## KBa2AsO5 (No. 71)
PBEsol results
remark: doubtful: two programs disagree under PBEsol
softest optical mode frequency at q = 0 (negative if unstable): -194.7 cm-1

## In2Ga2N3As (Pmm2)
optB86b-vdW results
density of electronic states g(E) within roughly 0.2 eV on either side of the Fermi level: 0.109 states/eV per atom